DFT results

tetragonal Sr2Sc2Bi2As (strontium scandium bismuth arsenide) (#139) | r²SCAN+rVV10 (remark: metallic, and in good metals electrons carry most of the heat) | bulk-to-shear modulus ratio 1.71 | compressional wave velocity 3.81 km/s | S-wave velocity V_S 2.18 km/s | average sound velocity 2.43 km/s | characteristic Debye temperature Θ 230 K | lower limit of lattice thermal conductivity 0.46 W/m·K
V2O3F (Amm2) | r²SCAN+U | N_v at 300 K 5.5e+19 cm⁻³ | energy separation to the next valence band of the same spin 0.02 eV | depth of the opposite-spin valence-band top below the VBM 1.84 eV
monoclinic KFe2(PO4)2 (#14) | r²SCAN+U | formation energy -2.29 eV atom⁻¹
monoclinic Ca2ZnIrO6 (calcium zinc iridium oxide) (#12) | r2SCAN | bulk modulus K 152 GPa